First-principles data

NiPdZnAl in P4mm by r2SCAN meta-GGA => optical dielectric constant (real part, 633 nm) -5.6, ε2 at 633 nm 9.2